{"formula": "monoclinic AgCuFeCrO4", "sg": "P2/c", "xc": "r2SCAN+U", "remark": "the magnetic order is undecided", "maximum on-site magnetic moment [Bohr magnetons]": 3.99, "net magnetization [T]": 0.25, "energy of the lowest non-ferromagnetic order relative to the ferromagnetic state [meV per magnetic atom]": -20}
{"formula": "tetragonal YInW2N6", "sg": "I-4m2", "xc": "r²SCAN", "density ρ [g/cm3]": 7.68, "energy above the lowest-energy combination of other phases [meV atom⁻¹]": 120, "E_coh per atom [eV per atom]": 5.77, "density of states at the Fermi energy [per eV per atom]": 0.08}
{"formula": "hexagonal NbMn2", "sg": "P63/mmc", "case": "double counting: fixed, bands: r2scan, kelvin: 600", "xc": "r2SCAN+DMFT at 600 K with a fixed double counting, paramagnetic", "DMFT-calculated electronic gap of the paramagnet [eV]": 0.0, "largest long-lived local moment along one axis in paramagnetic DMFT [Bohr magnetons]": 0.86, "largest instantaneous local magnetic moment along one axis from DMFT [Bohr magnetons]": 2.22}
{"formula": "tetragonal ThFeAsN", "sg": "P4/nmm", "xc": "r²SCAN", "maximum on-site magnetic moment [Bohr magnetons]": 2.89, "net magnetization [T]": 0.00, "energy of the lowest non-ferromagnetic order relative to the ferromagnetic state [meV per magnetic atom]": -326}
{"formula": "cubic Sn3Sb2Se3", "sg": "Pm-3m", "xc": "r2SCAN+rVV10", "formation energy [eV per atom]": -0.20}
{"formula": "Hf2C", "sg": "Fd-3m", "xc": "r²SCAN", "volume [A^3/atom]": 16.5}
{"formula": "orthorhombic YCoIn2", "sg": "Imma", "xc": "r2SCAN+DMFT at 600 K with a fixed double counting, paramagnetic", "DMFT-calculated electronic gap of the paramagnet [eV]": 0.0, "largest instantaneous local magnetic moment along one axis from DMFT [Bohr magnetons]": 1.56, "largest long-lived local moment along one axis in paramagnetic DMFT [Bohr magnetons]": 0.73}
{"formula": "rhombohedral Mg3IrO6", "sg": "R-3", "xc": "r²SCAN", "density ρ [g/cm3]": 5.75, "energy above the lowest-energy combination of other phases [meV atom⁻¹]": 28, "E_coh per atom [eV per atom]": 5.00}
{"formula": "orthorhombic NiV2O5", "sg": "Cmcm", "xc": "r2SCAN+U", "magnetic moment [μB per atom]": 0.00}
{"formula": "monoclinic GeSi2Se6", "sg": "P21/c", "xc": "r2SCAN+rVV10", "formation energy [eV per atom]": -0.43}
{"formula": "triclinic Li2Ag5F12", "sg": "P-1", "xc": "r²SCAN", "density ρ [g/cm3]": 5.20, "energy above the lowest-energy combination of other phases [meV atom⁻¹]": 83, "E_coh per atom [eV per atom]": 3.11}
{"formula": "clinoenstatite-type magnesium metagermanate", "xc": "r²SCAN", "density ρ [g/cm3]": 4.43, "energy above the lowest-energy combination of other phases [meV atom⁻¹]": -8, "E_coh per atom [eV per atom]": 5.17, "measured": "MgGeO3 (ilmenite, R-3): density = 4.97 g/cm³"}
{"formula": "hexagonal hafnium mononitride (HfN)", "sg": "P63/mmc", "case": "nonmagnetic calculation", "xc": "r²SCAN", "density ρ [g/cm3]": 13.75, "E_coh per atom [eV per atom]": 7.49, "density of states at the Fermi energy [per eV per atom]": 0.099, "measured": "HfN (NaCl type, Fm-3m): density = 13.8 g/cm³ (X-ray density), cohesive energy = 8.03 eV per atom"}
{"formula": "orthorhombic Sc2GeS5", "sg": "Pmm2", "xc": "r2SCAN+rVV10", "formation energy [eV per atom]": -1.50}
{"formula": "hexagonal Cu9In5", "sg": "P-6m2", "xc": "r²SCAN", "formation energy [eV per atom]": -0.01}
{"formula": "CsCl-type thorium monoantimonide", "xc": "r²SCAN", "shear modulus [GPa]": 40, "Young modulus [GPa]": 102}
{"formula": "monoclinic CaY2Te4", "sg": "P2/m", "xc": "r2SCAN+rVV10", "density ρ [g/cm3]": 5.05, "energy above the lowest-energy combination of other phases [meV atom⁻¹]": 13, "E_coh per atom [eV per atom]": 4.73}
{"formula": "MgNiZrO4", "sg": "P4122", "xc": "r2SCAN+U", "volume [A^3/atom]": 11.7}
{"formula": "Na2LiNb2O6", "sg": "C2/m", "xc": "r²SCAN", "density ρ [g/cm3]": 4.21, "E_coh per atom [eV per atom]": 5.61}
{"formula": "trigonal tantalum mononitride (TaN)", "sg": "P3m1", "xc": "r²SCAN", "magnetic moment [μB per atom]": 0.00}
{"formula": "triclinic Cu2IrO5", "sg": "P-1", "xc": "r²SCAN", "formation energy [eV per atom]": -0.68}
{"formula": "monoclinic WMnCo2", "sg": "P21/m", "xc": "r²SCAN", "magnetic moment [μB per atom]": 0.00}
{"formula": "trigonal BiFeInTe4", "sg": "P3m1", "xc": "r2SCAN+rVV10", "density ρ [g/cm3]": 6.64, "energy above the lowest-energy combination of other phases [meV atom⁻¹]": 66, "E_coh per atom [eV per atom]": 3.09}
{"formula": "Ba21Bi8Br18", "sg": "Fm-3m", "case": "(311) surface", "xc": "r²SCAN", "remark": "may be polar", "surface formation energy [J/m²]": 0.34}